β-Si3N4(0001) with 6.0 OH and 6.0 NH per nm², etch step (*N)2SiF2 + HF(g) + H2O(g) → (*N)SiF3 + *NH + H2O(g) (HF breaking the Si-N back bond, with H2O as the proton's relay; once the site has reacted with 1 HF; the site also has a dative bond to *NH2), 1.50 nm² cell; r2SCAN+rVV10 (remark: the surface is metastable, as it has a lower form); newly formed Si–F bond distance in the product state 1.68 Å; newly formed N–H bond distance in the product state 1.01 Å
(101) α-cristobalite SiO2 bearing 4.9 OCH3 groups per nm², etch step (*O)3Si(OCH3) + HF(g) → (*O)2SiF(OCH3) + *OH (HF breaking the Si-O back bond), 1.63 nm² cell; r2SCAN+rVV10 (remark: the product has a lower form); newly formed Si–F bond distance in the product state 1.60 Å; newly formed O–H bond distance in the product state 0.96 Å